hexagonal Y3RhAgPdGa3 (P-6), [11-20] axis strained uniaxially by -0.75% / r²SCAN+D3(BJ) / calculated Eg 0.00 eV
tetragonal Hg4MnSe4Te (I-4) / PBEsol / atomic volume 28.8 Å³ per atom
tetragonal Ti2Fe2In (P4/mbm) / PBEsol / calculated Eg 0.00 eV
tetragonal TiNbTe (P4/nmm) / rev-vdW-DF2 / density of electronic states g(E) within roughly 0.2 eV on either side of the Fermi level 0.828 states/eV per atom
Ga4NP2As (Cm), +3% uniaxial strain along [001] / HSE12 / calculated direct band gap 0.476 eV
CaBeZn2S4 (I-42m) / PET-OMat-S (machine-learned potential) / Hill-averaged shear modulus GH 19.54 GPa / VRH-averaged elastic modulus E 52.85 GPa / elastic tensor component C11 101.2 GPa / elastic tensor component C12 53.91 GPa / elastic tensor component C13 53.12 GPa / elastic tensor component C33 55.44 GPa
orthorhombic Mn5Co6Ge (Immm), [001] axis strained uniaxially by +1% / PET-OMat-S (machine-learned potential) / atomic volume 11.6 Å³ per atom
TaMoSi2C4 (P3m1), at 2 GPa / r²SCAN / density of electronic states g(E) within roughly 0.2 eV on either side of the Fermi level 0.391 states/eV per atom
monoclinic Cs2Se5 (C2/m) / PET-OMAD-S (machine-learned potential) / frequency of the lowest Γ-point optical mode (negative values denote imaginary frequencies) 20.08 cm^-1
monoclinic ordered As2Te1.5S1.5 (Cm) / HSE06+D3 (remark: doubtful) / hole effective mass (harmonic mean over directions) 0.711 mₑ
tetragonal Mg5Sn3 (P4/mmm), in the unit cell of Cd5Sn3 / r²SCAN / compression modulus 41 GPa
B2 CoFe (Pm-3m), (110) in-plane biaxial strain of +4.5% / BEEF-vdW / magnetic moment per atom 2.30 μB/atom; vs lab value: unstrained CoFe (ordered CsCl type, Pm-3m): saturation moment per atom = 2.5 μB (298 K, atomically ordered, approximate value)
WOBr4 (I4), -1.5% biaxial strain in the (001) plane / LDA (remark: doubtful) / hole effective mass (harmonic mean over directions) 0.395 mₑ / ΔE vs. the undeformed cell 1.828 meV per atom / average in-plane stress (tensile positive) -0.874 GPa
FeCo7 (P4/mmm) / rMS-RPBEl (remark: doubtful: it includes the strain energy of another functional's geometry) / ΔE (vs. Fm-3m phase) 5.35 meV per atom
Cs2AgBiCl6 double perovskite / G0W0+BSE / binding energy Eb of the lowest-energy direct exciton 0.649 eV / n at 589 nm including e–h interaction 2.108
Mg4CuPdGe2 (P-6m2), -1% uniaxial strain along [1-100] / BEEF-vdW / atomic volume 18.5 Å³ per atom